La₂MnVO₆ (space group R3̄) by r2SCAN+U => largest atomic moment 4.09 μB, magnetisation 0.56 T
Na₂ZnH₄ (space group Pmn2₁) by DFT (r2SCAN) => formation energy -0.22 eV/atom
Na₂PtI₆ (space group R3) by r2SCAN+rVV10 => volume 35.0 Å³/atom
KLiCd₂Bi₂ (space group Amm2) by DFT (r2SCAN) => net magnetic moment 0.00 μB/atom